When the (001) surface plane of monoclinic RbBS$_{3}$ (P2$_{1}$/c, #14) (11.2 Å thick) is calculated with HISS, the ionization potential (IP) is 5.85 eV.

When substitutional Cu on the Ag site (CuAg) (site 1 of 2) in monoclinic Ag$_{2}$HgBr$_{2}$I$_{2}$ (C2, #5) (on 1 of 10 sublattice sites) is calculated with DFT (LDA), the substitution energy is 0.05 eV.

When LiSr2Fe2N3 (C2/c) is calculated with SOGGA, the near-Fermi-level density of states (DOS, window half-width ≈ 0.4 eV) is 0.440 states/eV per atom and the largest atomic spin magnetic moment is 1.778 μ_B.

We ran PET-OMat-S (machine-learned potential) on Hf3Ni2Zn9 (Immm) and found that its VRH shear modulus G is 49.03 GPa, its modulus of elasticity (Hill average) is 128.8 GPa, its Poisson's ratio from the Hill-averaged bulk and shear moduli is 0.313, its polycrystalline P-wave velocity is 4.341 km/s, its isotropic aggregate V$_{S}$ is 2.263 km/s and its Debye temperature derived from elastic moduli is 303.1 K.

When orthorhombic LaScO$_{2}$Se (Cmcm, #63) is calculated with DFT-PBEsol, the calculated E$_{g}$ is 2.13 eV.

When the (110) surface plane of cubic NbFe$_{2}$In (Fm$\bar{3}$m, #225) (4.3 Å thick) is calculated with DFT-r2SCAN, the electron work function is 4.42 eV.

We ran MACE-MPA-0 (machine-learned potential) on the (10$\bar{1}$0) surface plane of trigonal ZrNbAlC (P$\bar{3}$m1, #164) (8.3 Å thick) and found that its specific surface energy is 2.32 J m-2.

When orthorhombic NiSn$_{2}$ (Pnma, #62) is calculated with PET-OMat-S (machine-learned potential), the bulk modulus B is 64 GPa.